Formula & Case & Method & Result \\
\hline
the product complex of the gas-phase ligand exchange ReCl5 + SiH2I2 → ReCl4I + SiH2ClI & triplet & ωB97X-D3(BJ) & d(Re–Cl) for the bond broken by the reaction 4.28 Å; Mayer bond order (MBO) of the Re–Cl bond cleaved during the reaction 0.00; d(Si–I) for the bond broken by the reaction 3.87 Å; Mayer bond order (MBO) of the Si–I bond cleaved during the reaction 0.00; Re-I bond distance (bond that forms during the reaction) 2.51 Å; MBO of the Re–I bond that forms in the reaction 1.29 \\
product complex (PC) for the abstraction ReCl$_{5}$(g) + CH$_{3}$(g) → ReCl$_{4}$(g) + CH$_{3}$Cl(g) & spin-3/2 state & ωB97X-D3(BJ) & d(Re–Cl) for the bond broken by the reaction 2.54 Å; Mayer bond order (MBO) of the Re–Cl bond cleaved during the reaction 0.42; C-Cl bond distance (bond that forms during the reaction) 1.79 Å; MBO of the C–Cl bond that forms in the reaction 0.90 \\